Co dissolved in tetragonal iridium oxide (IrO2) (P4_2/mnm) (element-rich limits at μ_i = μ_i(pure element) or where a vacancy formation energy reaches zero, other compounds neglected) was studied in r²SCAN (remark: this method missed its lab check; this route is in doubt), where its equilibrium activation energy Q for diffusion via Ir vacancies in the Ir-rich limit, measured from its lowest-energy site equals 8.17 eV and its activation energy for Ir-vacancy-mediated diffusion at equilibrium under O-rich conditions, referenced to the most stable site equals 5.31 eV.